First-principles data

Calculations on zinc tin diarsenide (ZnSnAs2) [R3m] with r²SCAN (remark: without LO-TO splitting) yield a highest phonon wavenumber at q = 0 (without LO–TO splitting) of 243 cm⁻¹.

With vdW-DF-cx, we obtain for CuAl2-type AgIn2 (pressurized to 2 GPa) a calculated E_gap of 0.0 eV. As measured, AgIn2 (C16, I4/mcm) at ambient pressure has a band gap of 0 eV (a metal, no gap).